Formula & Case & Method & Remark & 0/-1 CTL with respect to the VBM of Si [eV] & Separation of the Si conduction-band bottom from the 0/-1 charge-state transition level, E$_{CBM}$ − ε [eV] & Defect level (0/-1) above E$_{V}$ of a-SiO$_{2}$ [eV] & CTL (0/-1) depth below the a-SiO$_{2}$ CBM [eV] \\
\hline
nitrided SiO2 on Si(001) & Si dangling bond (backed by three Si, a model of the Pb1 centre) near the interface, 0.6 Å into the Si from interface 2 & hybrid DFT (HSE06) & one site in one model; this method failed its lab check & 0.88 & 0.24 & 4.65 & 2.82 \\